Simulation summary

## orthorhombic ordered SrSn₁.₅Ge₀.₅ [Imm2, #44]
r2SCAN results
mean atoms-in-molecules (AIM) basin volume for Sr: 21.8 Å³
mean atoms-in-molecules (AIM) basin volume for Sn: 37.8 Å³
mean atoms-in-molecules (AIM) basin volume for Ge: 32.7 Å³

## tetragonal Ca₂RhPt₃Sb₄ [P4̄m2, #115]
r2SCAN results
mean atoms-in-molecules (AIM) basin volume for Ca: 14.9 Å³
mean atoms-in-molecules (AIM) basin volume for Rh: 21.8 Å³
mean atoms-in-molecules (AIM) basin volume for Pt: 26.4 Å³
mean atoms-in-molecules (AIM) basin volume for Sb: 23.2 Å³

## tetragonal NaTbF₄ [I4₁/amd, #141]
r2SCAN results
mean atoms-in-molecules (AIM) basin volume for Na: 7.9 Å³
mean atoms-in-molecules (AIM) basin volume for Tb: 13.2 Å³
mean atoms-in-molecules (AIM) basin volume for F: 14.4 Å³

## rhombohedral Ca₄PtAu₂ [R3̄m, #166]
r2SCAN results
mean atoms-in-molecules (AIM) basin volume for Ca: 15.2 Å³
mean atoms-in-molecules (AIM) basin volume for Pt: 33.2 Å³
mean atoms-in-molecules (AIM) basin volume for Au: 43.3 Å³

## tetragonal Au₂Be [I4/mmm, #139]
r2SCAN results
mean atoms-in-molecules (AIM) basin volume for Au: 20.3 Å³
mean atoms-in-molecules (AIM) basin volume for Be: 2.4 Å³

## rhombohedral Ag₄PbP₁₀ [R3m, #160]
r2SCAN results
mean atoms-in-molecules (AIM) basin volume for Ag: 23.0 Å³
mean atoms-in-molecules (AIM) basin volume for Pb: 26.9 Å³
mean atoms-in-molecules (AIM) basin volume for P: 20.0 Å³

## tetragonal Pd₅AuP [P4/mmm, #123]
r2SCAN results
mean atoms-in-molecules (AIM) basin volume for Pd: 15.5 Å³
mean atoms-in-molecules (AIM) basin volume for Au: 17.9 Å³
mean atoms-in-molecules (AIM) basin volume for P: 11.9 Å³

## apatite Ca₅(PO₄)₃F
r2SCAN results
mean atoms-in-molecules (AIM) basin volume for Ca: 11.8 Å³
mean atoms-in-molecules (AIM) basin volume for P: 2.7 Å³
mean atoms-in-molecules (AIM) basin volume for O: 14.7 Å³
mean atoms-in-molecules (AIM) basin volume for F: 17.1 Å³

## tetragonal MgTa₂Co₂ [P4/mbm, #127]
r2SCAN results
mean atoms-in-molecules (AIM) basin volume for Mg: 5.7 Å³
mean atoms-in-molecules (AIM) basin volume for Ta: 17.6 Å³
mean atoms-in-molecules (AIM) basin volume for Co: 17.2 Å³

## orthorhombic Sc₁₁Ni₄Zn₉ [Cmmm, #65]
r2SCAN results
mean atoms-in-molecules (AIM) basin volume for Sc: 11.9 Å³
mean atoms-in-molecules (AIM) basin volume for Ni: 19.3 Å³
mean atoms-in-molecules (AIM) basin volume for Zn: 23.0 Å³

## rhombohedral Pt₃IrS₈ [R3̄m, #166]
r²SCAN+rVV10 results
mean atoms-in-molecules (AIM) basin volume for Pt: 15.7 Å³
mean atoms-in-molecules (AIM) basin volume for Ir: 15.3 Å³
mean atoms-in-molecules (AIM) basin volume for S: 21.0 Å³

## rhombohedral BaMg₂Ag [R3m, #160]
r2SCAN results
mean atoms-in-molecules (AIM) basin volume for Ba: 35.6 Å³
mean atoms-in-molecules (AIM) basin volume for Mg: 18.6 Å³
mean atoms-in-molecules (AIM) basin volume for Ag: 53.3 Å³

## orthorhombic Ir₂HfSi [Cmcm, #63]
r2SCAN results
mean atoms-in-molecules (AIM) basin volume for Ir: 19.8 Å³
mean atoms-in-molecules (AIM) basin volume for Hf: 12.3 Å³
mean atoms-in-molecules (AIM) basin volume for Si: 9.4 Å³

## Ra2ZnReO6 [Fm-3m]
r2SCAN results
mean atoms-in-molecules (AIM) basin volume for Ra: 23.4 Å³
mean atoms-in-molecules (AIM) basin volume for Zn: 9.2 Å³
mean atoms-in-molecules (AIM) basin volume for Re: 9.3 Å³
mean atoms-in-molecules (AIM) basin volume for O: 12.3 Å³

## ScRuIrSn [F-43m]
r2SCAN results
mean atoms-in-molecules (AIM) basin volume for Sc: 9.4 Å³
mean atoms-in-molecules (AIM) basin volume for Ru: 18.4 Å³
mean atoms-in-molecules (AIM) basin volume for Ir: 21.7 Å³
mean atoms-in-molecules (AIM) basin volume for Sn: 15.6 Å³

## tetragonal V₂FePtN [P4/mmm, #123]
r2SCAN results
mean atoms-in-molecules (AIM) basin volume for V: 9.2 Å³
mean atoms-in-molecules (AIM) basin volume for Fe: 10.1 Å³
mean atoms-in-molecules (AIM) basin volume for Pt: 22.1 Å³
mean atoms-in-molecules (AIM) basin volume for N: 9.1 Å³